Simulation summary

Within PBEsol, grain-boundary Cu in bcc Mo, S3 (112)[1-10] symmetric tilt boundary (one segregated atom for every 0.73 nm² of boundary) (remark: the same calculation in r2SCAN missed its lab check) is found to have a segregation energy at the most stable site, relative to a substitutional site in bulk Mo (negative = favorable segregation) of -0.29 eV.